First-principles data

Task: estimate the revTPSS result for InAl₂NAs₂ [P3m1].
Answer: reflectivity R(λ = 589 nm) 29.15 %, refractive index at 589 nm 3.292, imaginary part of the refractive index at 589 nm 0.405, refractive index at 193 nm 1.698 and imaginary part of the refractive index at 193 nm 2.452

Q: What does BEEF-vdW give for NiSnN₂ [I-42d]?
A: The reflectivity R(λ = 589 nm) is 47.18 %, the refractive index at 589 nm is 1.791, the imaginary part of the refractive index at 589 nm is 2.403, the refractive index at 193 nm is 1.500 and the imaginary part of the refractive index at 193 nm is 1.290.

Task: estimate the r²SCAN result for HfVNi₂Ge₂ [Pmm2] (2 + 2 superlattice).
Answer: reflectivity R(λ = 589 nm) 49.03 %, refractive index at 589 nm 3.345, imaginary part of the refractive index at 589 nm 2.715, refractive index at 193 nm 1.770 and imaginary part of the refractive index at 193 nm 2.290

Task: estimate the PBEsol result for Ta₂RhAuCo₂Cd₂ [P-4m2] (2 + 2 superlattice).
Answer: reflectivity R(λ = 589 nm) 56.18 %, refractive index at 589 nm 3.746, imaginary part of the refractive index at 589 nm 3.416, refractive index at 193 nm 1.540 and imaginary part of the refractive index at 193 nm 2.001

Task: estimate the PBEsol result for ordered IrSn₀.₅Ge₀.₅ [P-3m1] (4 + 4 superlattice).
Answer: reflectivity R(λ = 589 nm) 60.06 %, refractive index at 589 nm 2.181, imaginary part of the refractive index at 589 nm 3.424, refractive index at 193 nm 1.748 and imaginary part of the refractive index at 193 nm 2.574

Task: estimate the PBEsol result for InN [P42/mnm].
Answer: reflectivity R(λ = 589 nm) 21.31 %, refractive index at 589 nm 2.583, imaginary part of the refractive index at 589 nm 0.540, refractive index at 193 nm 2.023 and imaginary part of the refractive index at 193 nm 1.184
In the lab, InN (P63mc) shows a refractive index of 2.9 (infrared).

Q: What does r²SCAN give for Ag₂BiSb [Pma2] (2 + 2 superlattice)?
A: The reflectivity R(λ = 589 nm) is 73.72 %, the imaginary part of the refractive index at 589 nm is 4.472, the refractive index at 193 nm is 0.894 and the imaginary part of the refractive index at 193 nm is 1.882.

Task: estimate the r²SCAN result for YLuBiO₂ [Cmme] (2 + 2 superlattice) (remark: doubtful).
Answer: reflectivity R(λ = 589 nm) 5.854 %, refractive index at 589 nm 1.374 and imaginary part of the refractive index at 589 nm 0.449

Q: What does MGGAC give for NbZn₂Tl [P4/mmm]?
A: The reflectivity R(λ = 589 nm) is 47.01 %, the refractive index at 589 nm is 3.859, the imaginary part of the refractive index at 589 nm is 2.349, the refractive index at 193 nm is 1.240 and the imaginary part of the refractive index at 193 nm is 3.120.

Task: estimate the mBJ result for SrAuAs [P6₃/mmc].
Answer: reflectivity R(λ = 589 nm) 39.39 %, refractive index at 589 nm 4.172, imaginary part of the refractive index at 589 nm 0.887, refractive index at 193 nm 1.577 and imaginary part of the refractive index at 193 nm 1.547

Task: estimate the r²SCAN result for TaZn₂Tl [P4/mmm].
Answer: reflectivity R(λ = 589 nm) 50.69 %, refractive index at 589 nm 4.174, imaginary part of the refractive index at 589 nm 2.662, refractive index at 193 nm 1.415 and imaginary part of the refractive index at 193 nm 3.076

Task: estimate the LAK result for Mn₂CoGa [F-43m] (remark: doubtful: the run may have ended in a false, metastable or unconverged electronic or spin state).
Answer: reflectivity R(λ = 589 nm) 44.16 %, refractive index at 589 nm 2.563, imaginary part of the refractive index at 589 nm 2.380, refractive index at 193 nm 1.545 and imaginary part of the refractive index at 193 nm 1.800